[rSCAN] Y2O3(010) surface [Pccn], film thickness 18.2 Å: CBM depth below vacuum = 1.65 eV [measured: Y2O3 (Ia-3): electron affinity 1.84 eV]
[DFT-LDA] NiMnCl2I2 [Cm], sheet, layer number N = 1 (remark: doubtful): WF = 5.71 eV
[LAK] NbTl6AsSe8 [P-43m] (remark: doubtful: it includes the strain energy of another functional's geometry): enthalpy of mixing ΔH_mix from the I-43m end members Tl3AsSe4 and Tl3NbSe4 = 2.953 meV/atom
[PET-OMAD-S (machine-learned potential)] PdTeSe(11-20) surface [P3m1], film thickness 3.9 Å: γ_surf = 0.57 J/m2